Computed values

[HSE06 on HSE06+D3(BJ) geometries] single-layer MoS2 with an amorphous Al2O3 overlayer, added S atom (bonded to 3 Al at 2.23 to 2.38 Å; 1.0 Å into the amorphous Al2O3 from the interface) at S on O's site (charge 0; 1.0 Å into the amorphous Al2O3 from the interface) in a stack (remark: one small model of the interface): intrinsic-atomic-orbital (IAO) charge of S (ground state) = -0.50 e
[HSE06 on HSE06+D3(BJ) geometries] single-layer MoS2 with an amorphous SiO2 overlayer, S atom (bonded to 3 Mo at 2.35 to 2.36 Å; 1.0 Å from the defect's centre; 1.6 Å into the monolayer MoS2 from the interface) at an S vacancy (charge 0; 1.5 Å into the monolayer MoS2 from the interface) in a stack (remark: one small model of the interface; includes a wider rearrangement of the stack; atoms move off their sites): intrinsic-atomic-orbital (IAO) charge of S (ground state) = -0.17 e